First-principles data

crystal	case	theory	remark	result
clean Mo(110) surface	reaction SiMe2(NMe2)2 → C6H17N2Si* + H* (by C-H scission; SiMe2(NMe2)2 = bis(dimethylamino)dimethylsilane), lateral cell area: 1.12 nm²	r2SCAN+rVV10	-	Bader net atomic charge of the reacting Mo at the saddle point 0.18 e; Bader net atomic charge of the reacting C at the saddle point -1.02 e; Bader net atomic charge of the reacting H at the saddle point -0.17 e
amorphous SiO2 surface bearing 4.1 OH groups per nm²	reaction O-H* + MoCp2H2 → O-MoH(C5H5)2* + H2 (MoCp2H2 = bis(cyclopentadienyl)dihydridomolybdenum), lateral cell area: 1.45 nm²	r2SCAN+rVV10	one patch of a glass that a learned potential made; the reference surface relaxed to a lower form; the slab has a lower form; the surface rearranged as it relaxed	Bader net atomic charge of the reacting Mo at the saddle point 1.47 e
clean W(110) surface	reaction MoOCl4 → MoOCl3* + Cl* at a full inhibitor layer of butylphosphonic acid (bound by BuPO3H2 → PC4H10O3* + ½ H2; 5.4 per nm²), less one molecule per cell,, lateral cell area: 1.48 nm²	r2SCAN+rVV10	the inhibitors move aside, over an unknown barrier; the reference layer relaxed to a lower form	Bader net atomic charge of the reacting Mo at the saddle point 1.69 e; Bader net atomic charge of the reacting Cl at the saddle point -0.71 e